With MS2, we obtain for Ge6Se5Te [#12] (at 4 GPa) a theoretical bandgap of 0.00 eV.

With DFT-HSE06, we obtain for K3Ba6Bi2SbO3 [#12] a theoretical bandgap of 0.74 eV.